LAK + Landauer transport run on Zn-decorated Σ9 (114)[1-10] symmetric tilt grain boundary in bcc W, substitutional solute on the W site, 2.35 atoms nm⁻² (remark: the same calculation in r2SCAN missed its lab check on pure metals' clean boundaries; may not be converged) finished: excess specific resistance relative to the clean boundary = -0.020 fΩ m², areal resistance = 1.52 fΩ m², average probability of electron reflection = 53.8 %, areal Landauer conductance = 0.3537 ×10¹⁵ S/m²